crystal	space group	case	functional	remark	result
CaFeVO5	Pbam	-	r2SCAN	-	average volume per atom 11 A^3/atom
FePtO4	P21/m	-	r2SCAN	-	average volume per atom 10 A^3/atom
chalcopyrite ZnSiP2	I-42d	gap: HSE06, wavelength: 589, thickness: 500	r2SCAN with independent particles and HSE06's gap, where absorption reaches 1 per μm	0.85 eV above the gap	photon energy at which the absorption coefficient reaches 1 μm⁻¹ 2.91 eV
trigonal Ti2CN4	P-3m1, trigonal	-	r2SCAN	-	density ρ 3.71 g/cm^3; cohesive energy E_c 6.17 eV/atom
trigonal Nd2O2CN2	P-3m1, trigonal	-	r2SCAN+rVV10	-	K_0 120 GPa
rhombohedral BaCdC2O6	R-3, rhombohedral	-	r2SCANh	-	average volume per atom 14 A^3/atom
tetragonal NbAlZn2N4	I-4, tetragonal	-	r2SCANh	-	formation energy from the elements -0.9 eV/atom
alpha-PbO	P4/nmm	-	HSE06+D3	-	net magnetization 0.0 μB per atom
rhombohedral SnMn3Ba4O12	R-3m, rhombohedral	-	r2SCAN+U	-	highest magnetic moment on any atom 2.59 μB; magnetization 0.00 T; E(lowest non-FM order) − E(FM) -27 meV per magnetic atom
Ra2HfO4	I4/mmm	-	r2SCAN	without LO-TO splitting	ω_max(Γ) 527 1/cm
tetragonal Lu2Ba3O5S	P4/mmm, tetragonal	-	r2SCAN	-	shear modulus G 27 GPa; Young's modulus 73 GPa
orthorhombic Co3MnP2	Pmn21, orthorhombic	-	r2SCAN	-	average volume per atom 11 A^3/atom
trigonal Pd2TeO6	P312, trigonal	-	HSE06	-	net magnetization 0.0 μB per atom
hexagonal Ru3LuB2	P6/mmm, hexagonal	-	r2SCAN	-	formation energy from the elements -0.5 eV/atom
PbSbF7	P-1	-	r2SCAN+rVV10	-	calculated band gap 4.6 eV
orthorhombic AuAgCs2O2	Fmmm, orthorhombic	-	r2SCAN	-	average volume per atom 27 A^3/atom
tetragonal AlDy2Ge2	P4/mbm, tetragonal	-	PBE	-	density ρ 7.77 g/cm^3; signed distance to the hull of all other phases (positive above) 17 meV per atom; DOS at E_F 0.43 per eV per atom
CuCoSCl	I212121	-	r2SCAN	-	net magnetization 0.0 μB per atom
hexagonal Nb2PbS3	P-6m2, hexagonal	-	PBE	-	average volume per atom 20 A^3/atom
cubic Y2CaO4	Fd-3m, cubic	-	HSE06	-	average volume per atom 16 A^3/atom
β-FeNaO2	-	transition: Néel	r2SCAN linear response	-	θ_CW (linear response) -1364 K; magnon bandwidth from linear-response theory 163 meV; magnon velocity from linear response 49.1 km/s
monoclinic KTaO5Te	P21/m, monoclinic	-	r2SCAN	-	density ρ 5.36 g/cm^3; signed distance to the hull of all other phases (positive above) 27 meV per atom; cohesive energy E_c 5.37 eV/atom
orthorhombic MnAsF8	Imm2, orthorhombic	-	r2SCAN+U+rVV10	-	net magnetization 0.0 μB per atom
hexagonal InAuTh	P63mc, hexagonal	-	PBE	-	average volume per atom 26 A^3/atom
orthorhombic TaKTe3	Cmc21, orthorhombic	-	r2SCAN+rVV10	-	density ρ 6.05 g/cm^3; signed distance to the hull of all other phases (positive above) 21 meV per atom; cohesive energy E_c 4.01 eV/atom; DOS at E_F 0.20 per eV per atom
InThNSe2	P21/m	-	an optimally tuned hybrid (PBE-based, with a spin-orbit correction)	-	calculated lowest direct band gap minus fundamental band gap from the optimally tuned hybrid 0.00 eV
Ra2BaTeO6	Fm-3m	-	HSE06	-	calculated direct gap E_g^dir 5.11 eV; density ρ 7.70 g/cm^3; signed distance to the hull of all other phases (positive above) -13 meV per atom
orthorhombic BaAs	Pnma, orthorhombic	-	PBE	-	formation energy from the elements -1.0 eV/atom
orthorhombic FeWTiB2	Cmmm, orthorhombic	-	r2SCAN	-	net magnetization 0.0 μB per atom
CaFeH4	Cmcm	-	PBEsol	-	formation energy from the elements -0.4 eV/atom
orthorhombic BiRhCe	Pnma, orthorhombic	-	r2SCAN	-	formation energy from the elements -0.8 eV/atom
SrEuGe2	Amm2	-	r2SCAN	-	K_0 45 GPa